At the r2SCAN level, InRhY [P-62m, No. 189] shows a volume of 21.1 Å³/atom.
According to r2SCAN+rVV10, BiBa6Te2I3 [C2/m, No. 12] has a volume of 43.3 Å³/atom.
According to r2SCAN, Ga3Pt2Ba4 [C2/m, No. 12] has a volume of 30.1 Å³/atom.
According to r2SCAN+U, TiCoLi4O6 [C2, No. 5] has a volume of 8.4 Å³/atom.
At the r2SCAN+rVV10 level, K2Pu2I2Cl5 [I4/mmm] shows a volume of 39.5 Å³/atom.
At the r2SCAN level, WRhB [Cmcm] shows a volume of 11.6 Å³/atom.
At the r2SCAN level, WTa4Ti [C2/m, No. 12] shows a volume of 17.5 Å³/atom.
At the r2SCAN+rVV10 level, RaUAs2 [R-3m] shows a volume of 31.5 Å³/atom.
At the r2SCAN level, TcPuF7 [P21, No. 4] shows a volume of 15.6 Å³/atom.
According to r2SCAN+rVV10, Tl4TeSe4 [C2/m] has a volume of 29.1 Å³/atom.
According to r2SCAN, Al2Fe3W2 [R3m, No. 160] has a volume of 13.3 Å³/atom.
According to r2SCAN, RhLa3Ge [Pnma, No. 62] has a volume of 29.1 Å³/atom.
At the r2SCAN+rVV10 level, In3Se4 [C2/m] shows a volume of 25.8 Å³/atom.
At the r2SCAN level, Zn4AsNBr2 [I-4] shows a volume of 21.2 Å³/atom.
According to r2SCAN+rVV10, C11H11CuNO7 [P-1, No. 2] has a volume of 9.2 Å³/atom.
At the r2SCAN level, Mn4PaGdSi4 [P4/mmm, No. 123] shows a volume of 16.7 Å³/atom.